{"compound": "YAuSi", "space_group": "P63mc", "system": "(11-20) surface, 8.5 Å film", "method": "hybrid DFT (HSE06)", "theoretical band gap E_g [eV]": 0.00}
{"compound": "triclinic Y₄Zr₃O₁₂", "space_group": "P1̄, #2", "system": "S dopant on an O site (site 1 of 6), substitution level 1/24", "method": "mBEEF", "remark": "doubtful: it includes the strain energy of another functional's geometry", "substitution energy [eV]": 3.80}
{"compound": "Ni7Zn", "space_group": "Fm-3m", "system": "neutral Ni vacancy (next to 10 Ni and 2 Zn), 32-atom cell", "method": "PBEsol+DMFT", "highest long-lived on-site d-electron moment in the paramagnetic (PM) phase [μ_B]": 0.287, "maximum instantaneous local moment of a d shell [μ_B]": 1.041}
{"compound": "tetragonal ordered Ca₂Cu₄Si₀.₅Ge₀.₅As₃", "space_group": "I4̄2m, #121", "method": "MACE-MPA-0 (machine-learned potential)", "VRH shear modulus G [GPa]": 25.47, "E_VRH [GPa]": 68.83, "maximum phonon frequency at Γ (simulation cell) [1/cm]": 252.1, "ΔH_mix relative to Ca₂Cu₄GeAs₃ (P4̄m2) and Ca₂Cu₄SiAs₃ (P4̄m2) [meV/atom]": -1.206, "Poisson's ratio (Hill)": 0.351, "polycrystalline longitudinal elastic wave velocity v_l [km s⁻¹]": 4.420}
{"compound": "cubic Cr₂₃C₆", "space_group": "Fm3̄m, #225", "system": "Pb dopant on a Cr site (4-fold site), substitution level 1/23", "method": "DFT (LDA)", "density of states within about 0.4 eV of the Fermi energy [states/eV per atom]": 0.922}
{"compound": "rhombohedral Ta₂Co₃Au₂", "space_group": "R3̄m, #166", "method": "DFT (LDA)", "density of states within about 0.2 eV of the Fermi energy [states/eV per atom]": 0.813}
{"compound": "tetragonal LaPtGa₃", "space_group": "I4mm, #107", "method": "rev-vdW-DF2", "remark": "doubtful: it includes the strain energy of another functional's geometry", "heat of formation [eV/atom]": -0.82}
{"compound": "tetragonal ordered Zr₀.₇₅Ti₀.₂₅N", "space_group": "I4/mmm, #139", "system": "(100) surface plane, 11.2 Å slab", "method": "MACE-MPA-0 (machine-learned potential)", "surface formation energy [J/m²]": 1.36}
{"compound": "tetragonal HfV₂Ga₄", "space_group": "I4/mmm, #139", "system": "(101) surface plane, 4.0 Å slab", "method": "r2SCAN+D3(BJ)-ATM+SOC", "remark": "doubtful: it includes the strain energy of another functional's geometry", "surface formation energy [J/m²]": 1.76}
{"compound": "orthorhombic BiVO₄", "space_group": "Pnna, #52", "system": "Hf dopant on a vanadium site, substitution level 1/8", "method": "hybrid DFT (HSE06)", "theoretical max. energy gap near E_F [eV]": 3.072, "theoretical HOMO-LUMO gap [eV]": 0.000}
{"compound": "CaAl₂Te₄", "system": "slab cut parallel to the (100) plane, thickness ≈ 12 Å, indices referred to the ordered cell, Se substituted for the outermost Te", "method": "DFT (LDA)", "electron affinity (EA) [eV]": 4.03}
{"compound": "Ba2SrReO6", "space_group": "C2/m", "system": "neutral Ba vacancy, 30-atom cell", "method": "DFT (r2SCAN)", "average outward relaxation of the first-neighbor shell around the defect [Å]": 0.224, "maximum host-atom displacement Δr_max [Å]": 0.313}
{"compound": "orthorhombic In₃AsS₂", "space_group": "Immm, #71", "system": "(010) surface plane, 11.1 Å slab", "method": "hybrid DFT (HSE06)", "theoretical band gap E_g [eV]": 0.00}
{"compound": "orthorhombic NiSbAs", "space_group": "Pmn2₁, #31", "system": "(110) surface plane, 8.9 Å slab", "method": "HSE03+SOC", "remark": "doubtful: it includes the strain energy of another functional's geometry", "surface formation energy [J/m²]": 0.59}
{"compound": "LiH₂N", "system": "Ni dopant on a Li site in a sheet, 8.33% Ni substitution", "method": "PBEsol+SOC", "net spin magnetic moment per cell [μ_B]": 0.994, "highest spin magnetic moment among all atomic sites [μ_B]": 0.905, "largest magnitude of the atomic orbital moment μ_L [μ_B]": 0.235}
{"compound": "tetragonal V₃W₂Al", "space_group": "P4/mmm, #123", "method": "DFT (PBEsol)", "volume [Å³ per atom]": 14.2}
{"compound": "PoSe3", "space_group": "Im-3m", "system": "(001) surface, 11.7 Å film", "method": "WC", "remark": "doubtful: it includes the strain energy of another functional's geometry", "surface formation energy [J/m²]": 0.23}
{"compound": "triclinic Hg₆SSe₅", "space_group": "P1, #1", "system": "Br dopant on a Se site (site 5 of 5), substitution level 1/10", "method": "DFT (PBEsol)", "substitution energy [eV]": -0.21}
{"compound": "tetragonal Nb₂W", "space_group": "I4/mmm, #139", "system": "(001) surface plane, 9.7 Å slab", "method": "hybrid DFT (HSE06)", "density of states within about 0.2 eV of the Fermi energy [states/eV per atom]": 0.819}
{"compound": "orthorhombic Rb₂Co₂NiS₄", "space_group": "Fmmm, #69", "method": "r2SCANh", "theoretical max. energy gap near E_F [eV]": 1.286, "theoretical HOMO-LUMO gap [eV]": 1.286, "highest spin magnetic moment among all atomic sites [μ_B]": 1.070}
{"compound": "orthorhombic ordered Mg₀.₅Cd₀.₅S₀.₅Se₀.₅", "space_group": "Pmn2₁, #31", "system": "(100) surface plane, 4.2 Å slab", "method": "hybrid DFT (HSE06)", "surface formation energy [J/m²]": 0.35}
{"compound": "tetragonal MgRh₂Al", "space_group": "P4/mmm, #123", "system": "Cd dopant on a Mg site, substitution level 1/8", "method": "DFT (r2SCAN)", "unit-cell parameter a [Å]": 3.015, "lattice constant c [Å]": 6.170, "doped-site bond distance d_avg, averaged over the 14 nearest neighbours [Å]": 2.858, "relative change in mean atomic volume [%]": 0.843}
{"compound": "tetragonal AcOCl", "space_group": "P4/nmm, #129", "system": "neutral Cl vacancy, supercell of 24 atoms", "method": "mBJ", "net spin magnetic moment per cell [μ_B]": 1, "highest spin magnetic moment among all atomic sites [μ_B]": 0.023}
{"compound": "tetragonal Na₂NiH₄", "space_group": "I4/mmm, #139", "system": "Zn dopant on a Ni site, substitution level 1/9", "method": "DFT (LDA)", "remark": "doubtful: it includes the strain energy of another functional's geometry", "substitution energy [eV]": 0.96}
{"compound": "NdNi2P2", "space_group": "I4/mmm", "method": "MS-PBEl", "remark": "doubtful: the cell isn't fully relaxed", "volume [Å³ per atom]": 14.5}
{"compound": "orthorhombic ScPdP", "space_group": "Pnma, #62", "system": "(001) surface plane, 11.2 Å slab", "method": "hybrid DFT (HSE06)", "remark": "doubtful: it includes the strain energy of another functional's geometry", "surface formation energy [J/m²]": 1.90}
{"compound": "tetragonal ordered In₀.₅Ga₀.₅As", "space_group": "P4̄m2, #115", "method": "evGW@r2SCAN", "theoretical max. energy gap near E_F [eV]": 0.670, "theoretical HOMO-LUMO gap [eV]": 0.670, "experiment": "In0.5Ga0.5As (alloy, F-43m): band gap 0.75 eV"}
{"compound": "tetragonal TaWN", "space_group": "P4/nmm, #129", "system": "(100) surface plane, 9.2 Å slab", "method": "rev-vdW-DF2", "theoretical band gap E_g [eV]": 0.00}
{"compound": "tetragonal LaYInGa", "space_group": "P4mm, #99", "system": "(110) surface plane, 13.0 Å slab", "method": "DFT (r2SCAN)", "work function Φ [eV]": 3.41}
{"compound": "monoclinic ordered In₀.₈Al₀.₂P₀.₆As₀.₄", "space_group": "Cm, #8", "system": "Si dopant on an As site, substitution level 1/6", "method": "rVV10", "remark": "doubtful: it includes the strain energy of another functional's geometry", "substitution energy [eV]": 1.52}
{"compound": "β-RbCrCl3", "space_group": "C2/m", "system": "(100) surface, 12.0 Å film", "method": "HISS", "remark": "not the ground state", "total magnetic moment per atom [μB/atom]": 0.80}
{"compound": "fcc Fe", "system": "substitutional Co impurity, 3.7% Co substitution", "method": "r2SCAN+rVV10", "density of states within about 0.4 eV of the Fermi energy [states/eV per atom]": 0.881, "near-E_F spin polarization [%]": -66.30, "net spin magnetic moment per cell [μ_B]": 74.9, "highest spin magnetic moment among all atomic sites [μ_B]": 2.912}